Computed values

Crystal & Space group & System & Theory & Remark & Result \\
\hline
Pca2₁ HfO$_{2}$ with Si on 3.12% and Ti on 3.12% of the cation sites & - & stress-free, one quasi-random Hf30SiTiO64 cell, single domain, axis 1 the long one and 3 along the polarization as counted from fluorite & r2SCAN & not checked against measurements & 33 component of the piezoelectric stress tensor e -1.76 C/m²; 31 component of the piezoelectric stress tensor e -2.99 C/m²; 32 component of the piezoelectric stress tensor e -1.82 C/m²; 15 component of the piezoelectric stress tensor e -0.64 C/m²; 24 component of the piezoelectric stress tensor e 0.67 C/m² \\
isolated neutral Ge–As diatomic system & - & lowest electronic state found, classical scattering by the repulsive part of the potential, by centre-of-mass energy & scalar-relativistic CCSD(T) & not checked against measurements & diffusion cross section at 100 eV 3.79 Å²; diffusion cross section at 300 eV 2.38 Å² \\
reaction SiH2Cl2* → SiHCl2* + H* on Si-terminated CoSi2(111) precovered with 6.3 CH2CHCH2 per nm² & - & 1.12 nm² cell & RPBE//rev-vdW-DF2 & the surface itself rearranges; an adsorbed state may be short-lived; the search may have missed a lower arrangement of the layer; the barrier may be too low, as DFT didn't follow the whole path; a lower path may have been missed & reverse activation energy relative to the separately adsorbed products 1.17 eV \\
reaction IrCp(CO)2* + O* → Ir(CO)2* + cyclo[CH(O)CHCHCHCH]* on Ir(211) & - & - & harmonic transition-state theory on r2SCAN+rVV10//rev-vdW-DF2 & the same calculation in rev-vdW-DF2 missed its lab check on barriers; a much lower path may exist; only an estimate, as no saddle converged & log10 of the reverse rate constant in s⁻¹ at 300 °C, per site at unit coverages -8.7 \\
bare Rh(111) & - & surface Rh atom (bonded to 9 Rh, and to F of the adsorbate; 0.1 Å above the adsorbate-free surface's top heavy atom; one of 3 alike) beside intact adsorbed WF6, coverage 1.01 per nm² & PBEsol ΔSCF on r2SCAN+rVV10 geometries & its lab check passed, but had no case like this & Rh 3d5/2 core-level binding energy (CLBE, Fermi-level reference, aligned to one measured peak) 306.97 eV; ΔE$_{B}$(Rh 3d5/2) relative to the substrate line -0.25 eV \\
reaction Co(EtCp)2(g) + Al(C2H5)3(g) → CoAl(s) + 2 cyclo[C(CHCH3)CHCHCHCH](g) + 2 C2H4(g) + C2H6(g) + 3/2 H2(g) & - & - & ωB97M(2) with measured sublimation enthalpies and rev-vdW-DF2's formation energy of the solid & the same calculation in ωB97M-V missed its lab check & ΔH$_{rxn}$(298 K) 3.15 eV \\
Al$_{6}$Re & Cmcm, no. 63 & Al lattice sites left vacant at random, 6.1 per 100 lattice sites, or 7% of the Al sites & LDA on PBEsol geometries & the perfect host distorts too; many defects may have changed form on relaxing; not fully relaxed & g(E$_{F}$), electronic density of states per atom at the Fermi level 0.36 states/(eV atom) \\
beta-silicon nitride & P6$_{3}$/m, no. 176 & defect pair of C at the Si position and O at the N position, charge -2, spin 1/2, on the N site with 3 Si at a mean 1.74 Å, about C1 symmetry, nucleus: Si with 4 N at 1.74 to 1.76 Å, 2.92 Å from the atom with the most spin & DD-PBE0 on HSE06 geometries & - & net unpaired spin inside the atomic Voronoi polyhedron 0.018 electrons \\